Calculated properties

compound	symmetry	case	theory	remark	result
titanium disilicide	C2/c	Ta substitutional on Ti, 1 in 10	vdW-DF-cx	-	DOS within ~0.4 eV of E<sub>F</sub> 0.313 states/eV per atom
Ta<sub>3</sub>NbV<sub>2</sub>C<sub>6</sub>	P3m1	-	HSEsol	-	DOS within ~0.4 eV of E<sub>F</sub> 0.297 states/eV per atom
In<sub>2</sub>AlSb<sub>3</sub>	Cmc2<sub>1</sub>	-	AM05	-	DOS within ~0.4 eV of E<sub>F</sub> 0.350 states/eV per atom
Pd<sub>3</sub>Si	I-4	-	HISS	-	DOS within ~0.4 eV of E<sub>F</sub> 0.288 states/eV per atom
Pt<sub>2</sub>GeSi	Pmc2<sub>1</sub>	-	r2SCAN meta-GGA	-	DOS within ~0.4 eV of E<sub>F</sub> 0.245 states/eV per atom
La3RhPt2In3	P31m	neutral In interstitial, 27-atom cell	AM05	doubtful: a label or description may not fit the structure that was computed	DOS within ~0.4 eV of E<sub>F</sub> 0.623 states/eV per atom
Pt<sub>2</sub>Ga<sub>2</sub>Al	P-3m1	Sn substitutional on Ga, 1 in 18	GGA-PBEsol	-	DOS within ~0.4 eV of E<sub>F</sub> 0.201 states/eV per atom
C15 Laves phase TaV<sub>2</sub>	-	In substitutional on Ta, 1 in 8	HSE06 hybrid DFT	-	DOS within ~0.4 eV of E<sub>F</sub> 0.691 states/eV per atom
TaW3S7Se	Cm	neutral S interstitial, 24-atom cell	r2SCAN meta-GGA	doubtful: the average over energy may be far from the value at the Fermi level itself, and can even change the other way	DOS within ~0.4 eV of E<sub>F</sub> 0.212 states/eV per atom
Ge<sub>2</sub>Si<sub>3</sub>C<sub>3</sub>	Pm	B substitutional on C (site 1 of 3), 1 in 12	HISS	-	DOS within ~0.4 eV of E<sub>F</sub> 0.068 states/eV per atom
HfZrTiIn	Pmmm	-	BEEF-vdW	-	DOS within ~0.4 eV of E<sub>F</sub> 1.123 states/eV per atom; mixing enthalpy with respect to P4/mmm HfTi<sub>2</sub>In and P4/mmm HfZr<sub>2</sub>In 9.589 meV atom⁻¹
La<sub>3</sub>Y<sub>5</sub>S<sub>8</sub>	R-3m	neutral Y vacancy defect (site 2 of 3), 32-atom cell	r2SCAN meta-GGA	-	DOS within ~0.4 eV of E<sub>F</sub> 0.420 states/eV per atom